Formula  System  Method  Remark  Result
bare siloxane-reconstructed α-quartz SiO2(0001)  etch step (*O)SiF3 + Cl2(g) → *OCl + SiClF3(g) (Cl2 breaking the last Si-O back bond; once the site has reacted with 3 HF), lateral cell size: 1.44 nm²  transition-state theory on RPBE//r²SCAN+rVV10  r2SCAN+rVV10 missed its lab check on barriers; a lower path may exist  log10(r/s⁻¹) for barrier crossing per vacant site from the gas at 1 Torr and 25 °C -44.6; log10(r/s⁻¹) for barrier crossing per vacant site from the gas at 1 Torr and 250 °C -24.6; log10(r/s⁻¹) for barrier crossing per vacant site from the gas at 1 Torr and 600 °C -13.9
Si(111) whose top-layer Si atoms each carry one Cl  etch step (*Si)3SiCl + H(g) → (*Si)2SiHCl + *Si• (H• breaking the Si-Si back bond), in-plane supercell area: 1.15 nm2  transition-state theory on r²SCAN+rVV10  this method missed its lab check on barriers; semilocal DFT tends to lower or remove radicals' barriers; the saddle may be that of another motion  log10(rate/s⁻¹) per free site, from the gas at 1 Torr and 25 °C 1.6; log10(rate/s⁻¹) per free site, from the gas at 1 Torr and 250 °C 3.1; log10(rate/s⁻¹) per free site, from the gas at 1 Torr and 600 °C 3.9
clean anatase TiO2(101) surface  etch step CF3I(g) → CF3 (on 1 O and 1 Ti) + I (on 1 Ti) (CF3I breaking its C-I bond), lateral cell size: 1.16 nm²  transition-state theory on rev-vdW-DF2//r²SCAN+rVV10  not checked against measurements  log10(r/s⁻¹) for barrier crossing per vacant site from the gas at 1 Torr and 25 °C -26.4; log10(r/s⁻¹) for barrier crossing per vacant site from the gas at 1 Torr and 250 °C -14.4; log10(r/s⁻¹) for barrier crossing per vacant site from the gas at 1 Torr and 600 °C -7.8; log₁₀ of the surface reaction rate constant k (s⁻¹) from the adsorbed state at 25 °C -21.4; log₁₀ of the surface reaction rate constant k (s⁻¹) from the adsorbed state at 250 °C -6.6; log₁₀ of the surface reaction rate constant k (s⁻¹) from the adsorbed state at 600 °C 1.4
fluorinated α-Al2O3(0001) with 15.3 F/nm²  ligand transfer F* + SiBr4 → Br* + SiFBr3, which hands Br to a top Al atom (originally bonded to 3 O and 3 F), in-plane supercell area: 1.37 nm2  transition-state theory on rev-vdW-DF2//r²SCAN+rVV10  r2SCAN+rVV10 missed its lab check on barriers; a higher saddle may lie on the way; a surface atom is also pulled from its site  log10(rate/s⁻¹) per free site, from the gas at 1 Torr and 150 °C -30.3; log10(rate/s⁻¹) per free site, from the gas at 1 Torr and 250 °C -24.2; log10(rate/s⁻¹) per free site, from the gas at 1 Torr and 350 °C -20.1; log10 k (k in s⁻¹) at 150 °C, starting from the adsorbed state -21.3; log10 k (k in s⁻¹) at 250 °C, starting from the adsorbed state -14.8; log10 k (k in s⁻¹) at 350 °C, starting from the adsorbed state -10.3